{"formula": "Nb2GeO6", "sg": "#9", "xc": "r2SCAN", "static k value": 36.7}
{"formula": "ZnAl2SnN4", "sg": "#6", "case": "neutral V_Sn center, 32-site supercell", "xc": "HSE06", "remark": "doubtful: the run may have ended in a false, metastable or unconverged electronic or spin state", "theoretical widest DOS gap near the Fermi level EF [eV]": 0.865, "theoretical HOMO-LUMO energy gap ΔEHL [eV]": 0.000}
{"formula": "Pd12AuIn3", "sg": "#123", "xc": "r2SCAN+SOC", "density of states within about 0.4 eV of the Fermi energy [states/eV per atom]": 0.748}
{"formula": "half-Heusler NbCoGe", "case": "W_Nb center, 1 out of 8", "xc": "r2SCAN+rVV10", "substitution energy E_sub [eV]": 2.02}
{"formula": "P2S7", "sg": "#2", "case": "neutral V_P center (site 1 of 2), 36-site supercell", "xc": "r2SCAN+D4", "net spin magnetic moment per cell [μB]": 1, "largest local spin magnetic moment μ_spin [μB]": 0.347}
{"formula": "LuSeO3Cl", "sg": "#62", "xc": "HSE06", "theoretical band gap [eV]": 6.14}
{"formula": "Cr2RhN", "sg": "P-6m2", "case": "neutral N-on-Cr antisite, 36-atom cell", "xc": "BEEF-vdW", "density of states within about 0.4 eV of the Fermi energy [states/eV per atom]": 0.904}
{"formula": "Tl4InBr5 (100)", "sg": "#87", "case": "20.7 Å thick film", "xc": "HSE12s+SOC", "theoretical lowest direct bandgap [eV]": 2.567}